sodium strontium uranium sulfide (Na2SrUS4) (I-4m2) / r2SCAN / electrons per atom (filled shells, U 6d) 2.3 / electrons per atom (filled shells, U 5f) 2.9 / band centre from the valence band top (filled shells, U 5f) -1.01 eV / electrons per atom (filled shells, S 3p) 4.9 / band centre from the valence band top (filled shells, S 3p) -2.72 eV
CsCmO3 (Pm-3m) / r2SCAN / electrons per atom (filled shells, Cs 5p) 5.9 / band centre from the Fermi level (filled shells, Cs 5p) -6.06 eV / electrons per atom (filled shells, Cm 6d) 1.5 / band centre from the Fermi level (filled shells, Cm 6d) -2.81 eV / electrons per atom (filled shells, Cm 5f) 6.8 / band centre from the Fermi level (filled shells, Cm 5f) -2.04 eV
LaIrSiH (P4/nmm) / r2SCAN / electrons per atom (filled shells, Si 3p) 2.8 / band centre from the Fermi level (filled shells, Si 3p) -3.72 eV / electrons per atom (filled shells, H 1s) 1.1 / band centre from the Fermi level (filled shells, H 1s) -4.17 eV
BaAl4O7 (Pnma) / r2SCAN / electrons per atom (filled shells, Ba 5p) 5.9 / band centre from the valence band top (filled shells, Ba 5p) -10.54 eV / electrons per atom (filled shells, Al 3p) 0.7 / band centre from the valence band top (filled shells, Al 3p) -3.03 eV / electrons per atom (filled shells, O 2p) 5.3 / band centre from the valence band top (filled shells, O 2p) -1.99 eV
Ru3Ir5 intermetallic (Pmm2) / r2SCAN / electrons per atom (filled shells, Ru 4d) 7.1 / band centre from the Fermi level (filled shells, Ru 4d) -3.51 eV / electrons per atom (filled shells, Ir 5d) 7.8 / band centre from the Fermi level (filled shells, Ir 5d) -4.15 eV
SnTa(PO4)3 (R3c) / r2SCAN / electrons per atom (filled shells, P 3p) 1.0 / band centre from the valence band top (filled shells, P 3p) -5.18 eV / electrons per atom (filled shells, O 2p) 5.0 / band centre from the valence band top (filled shells, O 2p) -2.85 eV
Sr2PuHfN4 (P2/m) / r2SCAN / electrons per atom (filled shells, Pu 6d) 1.7 / band centre from the Fermi level (filled shells, Pu 6d) -3.33 eV / electrons per atom (filled shells, Pu 5f) 5.0 / band centre from the Fermi level (filled shells, Pu 5f) -1.35 eV / electrons per atom (filled shells, Hf 5d) 2.0 / band centre from the Fermi level (filled shells, Hf 5d) -3.22 eV
MgCu2Au intermetallic (Pmmn) / r2SCAN / electrons per atom (filled shells, Cu 3d) 9.8 / band centre from the Fermi level (filled shells, Cu 3d) -2.85 eV / electrons per atom (filled shells, Au 5d) 9.8 / band centre from the Fermi level (filled shells, Au 5d) -5.30 eV
rubidium lutetium iron sulfide (RbLuFeS3) (P2_1/m) / r²SCAN+rVV10 / electrons per atom (filled shells, Rb 4p) 6.0 / band centre from the valence band top (filled shells, Rb 4p) -11.44 eV / electrons per atom (filled shells, Lu 5d) 1.9 / electrons per atom (filled shells, Lu 4f) 14 / band centre from the valence band top (filled shells, Lu 4f) -4.82 eV / electrons per atom (filled shells, Fe 3d) 6.4
Hg2AsF3 (P-1) / r²SCAN+rVV10 / electrons per atom (filled shells, Hg 5d) 10 / band centre from the valence band top (filled shells, Hg 5d) -6.10 eV / electrons per atom (filled shells, As 4s) 1.5 / band centre from the valence band top (filled shells, As 4s) -9.45 eV / electrons per atom (filled shells, As 4p) 1.4 / band centre from the valence band top (filled shells, As 4p) -6.94 eV
C15H12N2O2 (Cc) / r²SCAN+rVV10 / electrons per atom (filled shells, C 2p) 2.7 / band centre from the valence band top (filled shells, C 2p) -5.18 eV / electrons per atom (filled shells, H 1s) 0.7 / band centre from the valence band top (filled shells, H 1s) -5.98 eV / electrons per atom (filled shells, O 2p) 4.4 / band centre from the valence band top (filled shells, O 2p) -5.12 eV
Mg2Ag7Sn2 intermetallic (C2/m) / r2SCAN / electrons per atom (filled shells, Ag 4d) 9.8 / band centre from the Fermi level (filled shells, Ag 4d) -5.18 eV / electrons per atom (filled shells, Sn 5s) 1.7 / band centre from the Fermi level (filled shells, Sn 5s) -7.72 eV / electrons per atom (filled shells, Sn 5p) 3.5 / band centre from the Fermi level (filled shells, Sn 5p) -3.19 eV
Mg5CuIn4 intermetallic (P4/mmm) / r2SCAN / electrons per atom (filled shells, Cu 3d) 9.9 / band centre from the Fermi level (filled shells, Cu 3d) -3.27 eV / electrons per atom (filled shells, In 5s) 1.4 / band centre from the Fermi level (filled shells, In 5s) -5.46 eV / electrons per atom (filled shells, In 5p) 2.8 / band centre from the Fermi level (filled shells, In 5p) -3.05 eV
barium strontium uranium oxide (Ba2SrUO6) (R-3) / r2SCAN / electrons per atom (filled shells, Ba 5p) 5.9 / band centre from the valence band top (filled shells, Ba 5p) -10.81 eV / electrons per atom (filled shells, U 6d) 1.8 / band centre from the valence band top (filled shells, U 6d) -2.67 eV / electrons per atom (filled shells, U 5f) 2.5 / band centre from the valence band top (filled shells, U 5f) -1.52 eV
CaIr4In2Sn4 intermetallic (I-42m) / r2SCAN / electrons per atom (filled shells, Ir 5d) 8.2 / band centre from the Fermi level (filled shells, Ir 5d) -2.63 eV / electrons per atom (filled shells, In 5s) 1.2 / band centre from the Fermi level (filled shells, In 5s) -5.61 eV / electrons per atom (filled shells, In 5p) 2.1 / band centre from the Fermi level (filled shells, In 5p) -3.33 eV
monoclinic CoSb2 / r2SCAN / electrons per atom (filled shells, Co 3d) 8.0 / band centre from the Fermi level (filled shells, Co 3d) -1.82 eV / electrons per atom (filled shells, Sb 5s) 1.7 / band centre from the Fermi level (filled shells, Sb 5s) -9.48 eV / electrons per atom (filled shells, Sb 5p) 3.3 / band centre from the Fermi level (filled shells, Sb 5p) -3.38 eV